First-principles data

formula & symmetry & theory & result \\
\hline
intermetallic Mg$_{3}$Pt$_{4}$In$_{4}$ & #71 & DFT (r2SCAN) & interband part of Im ε(ω) at a photon energy of 0.5 eV 98; interband part of Im ε(ω) at a photon energy of 0.75 eV 86; interband part of Im ε(ω) at a photon energy of 1 eV 43; interband part of Im ε(ω) at a photon energy of 1.25 eV 32; interband part of Im ε(ω) at a photon energy of 1.5 eV 28; interband part of Im ε(ω) at a photon energy of 2 eV 15 \\
intermetallic Pd$_{5}$AgAu$_{6}$ & #65 & DFT (r2SCAN) & interband part of Im ε(ω) at a photon energy of 0.5 eV 35; interband part of Im ε(ω) at a photon energy of 0.75 eV 26; interband part of Im ε(ω) at a photon energy of 1 eV 24; interband part of Im ε(ω) at a photon energy of 1.25 eV 21; interband part of Im ε(ω) at a photon energy of 1.5 eV 20; interband part of Im ε(ω) at a photon energy of 2 eV 15 \\
ordered Y$_{2}$Te$_{2.5}$Se$_{0.5}$ & #12 & r2SCAN+rVV10 & interband part of Im ε(ω) at a photon energy of 3 eV 9.2; interband part of Im ε(ω) at a photon energy of 5 eV 7.6 \\
intermetallic SrCu$_{2}$Ga & #166 & DFT (r2SCAN) & interband part of Im ε(ω) at a photon energy of 0.5 eV 19; interband part of Im ε(ω) at a photon energy of 0.75 eV 13; interband part of Im ε(ω) at a photon energy of 1 eV 15; interband part of Im ε(ω) at a photon energy of 1.25 eV 17; interband part of Im ε(ω) at a photon energy of 1.5 eV 15; interband part of Im ε(ω) at a photon energy of 2 eV 5.4 \\
intermetallic Ca$_{2}$Ni$_{5}$Zn$_{12}$ & #166 & DFT (r2SCAN) & interband part of Im ε(ω) at a photon energy of 0.5 eV 117; interband part of Im ε(ω) at a photon energy of 0.75 eV 65; interband part of Im ε(ω) at a photon energy of 1 eV 39; interband part of Im ε(ω) at a photon energy of 1.25 eV 32; interband part of Im ε(ω) at a photon energy of 1.5 eV 23; interband part of Im ε(ω) at a photon energy of 2 eV 16 \\
barium strontium germanide (Ba$_{2}$SrGe$_{6}$) & #71 & DFT (r2SCAN) & interband part of Im ε(ω) at a photon energy of 3 eV 12; interband part of Im ε(ω) at a photon energy of 5 eV 7.1 \\
intermetallic WPd$_{2}$Au & #166 & DFT (r2SCAN) & interband part of Im ε(ω) at a photon energy of 0.5 eV 70; interband part of Im ε(ω) at a photon energy of 0.75 eV 50; interband part of Im ε(ω) at a photon energy of 1 eV 39; interband part of Im ε(ω) at a photon energy of 1.25 eV 32; interband part of Im ε(ω) at a photon energy of 1.5 eV 26; interband part of Im ε(ω) at a photon energy of 2 eV 20 \\
Ca2HfPt7P3 & I-4m2 & DFT (r2SCAN) & interband part of Im ε(ω) at a photon energy of 0.5 eV 24; interband part of Im ε(ω) at a photon energy of 0.75 eV 25; interband part of Im ε(ω) at a photon energy of 1 eV 34; interband part of Im ε(ω) at a photon energy of 1.25 eV 26; interband part of Im ε(ω) at a photon energy of 1.5 eV 30; interband part of Im ε(ω) at a photon energy of 2 eV 18 \\
Ba2NiRuO6 & Fm-3m & r2SCAN+U & interband part of Im ε(ω) at a photon energy of 0.5 eV 1.2; interband part of Im ε(ω) at a photon energy of 0.75 eV 0.23; interband part of Im ε(ω) at a photon energy of 1 eV 0.74; interband part of Im ε(ω) at a photon energy of 1.25 eV 1.3; interband part of Im ε(ω) at a photon energy of 1.5 eV 1.7; interband part of Im ε(ω) at a photon energy of 2 eV 5.9 \\
magnesium scandium tantalum nitride (Mg$_{3}$Sc$_{2}$TaN$_{6}$) & #12 & DFT (r2SCAN) & interband part of Im ε(ω) at a photon energy of 3 eV 2.3; interband part of Im ε(ω) at a photon energy of 5 eV 4.0 \\
Ni$_{7}$SbAs$_{2}$ & #139 & DFT (r2SCAN) & interband part of Im ε(ω) at a photon energy of 0.5 eV 68; interband part of Im ε(ω) at a photon energy of 0.75 eV 46; interband part of Im ε(ω) at a photon energy of 1 eV 30; interband part of Im ε(ω) at a photon energy of 1.25 eV 26; interband part of Im ε(ω) at a photon energy of 1.5 eV 21; interband part of Im ε(ω) at a photon energy of 2 eV 16 \\
MoCrPt6 & P4/mmm & DFT (r2SCAN) & interband part of Im ε(ω) at a photon energy of 3 eV 21; interband part of Im ε(ω) at a photon energy of 5 eV 6.3 \\
intermetallic SrSc$_{2}$Pt$_{2}$ & #139 & DFT (r2SCAN) & interband part of Im ε(ω) at a photon energy of 0.5 eV 49; interband part of Im ε(ω) at a photon energy of 0.75 eV 33; interband part of Im ε(ω) at a photon energy of 1 eV 21; interband part of Im ε(ω) at a photon energy of 1.25 eV 16; interband part of Im ε(ω) at a photon energy of 1.5 eV 17; interband part of Im ε(ω) at a photon energy of 2 eV 15 \\
barium gold indium sulfide (BaAu$_{2}$InS$_{4}$) & #23 & r2SCAN+rVV10 & interband part of Im ε(ω) at a photon energy of 0.5 eV 6.1; interband part of Im ε(ω) at a photon energy of 0.75 eV 8.6; interband part of Im ε(ω) at a photon energy of 1 eV 6.8; interband part of Im ε(ω) at a photon energy of 1.25 eV 3.2; interband part of Im ε(ω) at a photon energy of 1.5 eV 2.6; interband part of Im ε(ω) at a photon energy of 2 eV 1.8 \\
yttrium hafnium zirconium phosphide (YHfZr$_{2}$P$_{4}$) & #10 & DFT (r2SCAN) & interband part of Im ε(ω) at a photon energy of 0.5 eV 45; interband part of Im ε(ω) at a photon energy of 0.75 eV 17; interband part of Im ε(ω) at a photon energy of 1 eV 9.5; interband part of Im ε(ω) at a photon energy of 1.25 eV 7.1; interband part of Im ε(ω) at a photon energy of 1.5 eV 7.0; interband part of Im ε(ω) at a photon energy of 2 eV 7.8 \\
intermetallic Mg$_{3}$GaBi$_{2}$ & #12 & r2SCAN+rVV10 & interband part of Im ε(ω) at a photon energy of 3 eV 18; interband part of Im ε(ω) at a photon energy of 5 eV 4.9 \\